When Br substituting for O in orthorhombic Cd$_3$SiO$_4$F$_2$ (Pnma, no. 62) is calculated with a hydrogen-like model (on r2SCAN's band mass) (remark: a hydrogen-like estimate), the defect's donor level, below the conduction-band bottom is 0.06 eV and the defect's deepest level, from the nearer band edge is 0.06 eV.

We ran r2SCAN+rVV10 on hexagonal WTeSe (P$\bar{6}$m2, no. 187) and found that its volume is 23 Å³/atom.

We ran HSE06 hybrid DFT on monoclinic YSc$_{15}$SnSi$_{15}$O$_{56}$ (C2, no. 5) and found that its calculated band gap is 5.7 eV.

When monoclinic Ta$_5$NbC$_6$ (C2/m, no. 12) is calculated with r2SCAN meta-GGA, the density is 13.30 g/cm³, the energy above competing phases is 5 meV/atom, the cohesive energy is 8.34 eV/atom and the states at Fermi level is 0.28 per eV per atom.